First-principles data

TaNbMo2Al12 [Pmmm] by LAK -> mean density of states in a window of roughly ±0.4 eV centred on EF 0.356 states/eV per atom
VWS4 [P-6m2, #187], neutral S on the W site, 24-atom simulation cell by PBE+D3(BJ) -> mean density of states in a window of roughly ±0.4 eV centred on EF 0.424 states/eV per atom, spin polarization around the Fermi energy -14.92 %, total spin moment per cell 2.87 μB, maximum local spin moment 0.680 μB
RbBa3 [P63/mmc] by RPBE -> mean density of states in a window of roughly ±0.4 eV centred on EF 1.097 states/eV per atom, ω_max(Γ) of the simulation cell 81.40 cm-1
ZnSiPAs [R3m, #160], substitutional In on the Zn site, 1/7 substitution by rev-vdW-DF2 -> mean density of states in a window of roughly ±0.4 eV centred on EF 0.268 states/eV per atom
ordered MgAl0.5In0.5 [P2/m, #10] by PBE -> mean density of states in a window of roughly ±0.4 eV centred on EF 0.394 states/eV per atom
Pt6ZnAl [P4/mmm, #123] by SCAN -> mean density of states in a window of roughly ±0.4 eV centred on EF 0.570 states/eV per atom
cubic perovskite BaMoO3 by PBEsol -> mean density of states in a window of roughly ±0.4 eV centred on EF 0.366 states/eV per atom
TiTa2Nb3N6 [P3m1] by r²SCAN -> mean density of states in a window of roughly ±0.4 eV centred on EF 0.283 states/eV per atom
Zr2S3Te [P3m1], under +3% of biaxial strain in the (0001) plane (on the ordered crystal's own axes) by LDA -> mean density of states in a window of roughly ±0.4 eV centred on EF 0.525 states/eV per atom
CuAu-type NaBi, neutral Bi self-interstitial, 32-atom simulation cell by r²SCAN -> mean density of states in a window of roughly ±0.4 eV centred on EF 0.338 states/eV per atom
NbRuCuAl [Pmmm, #47], neutral Cu on the Nb site, 32-atom simulation cell by r²SCAN -> mean density of states in a window of roughly ±0.4 eV centred on EF 0.469 states/eV per atom
ordered Rb0.5K0.5Ba3 [P-6m2, #187] by r²SCAN -> mean density of states in a window of roughly ±0.4 eV centred on EF 1.532 states/eV per atom, ω_max(Γ) of the simulation cell 85.37 cm-1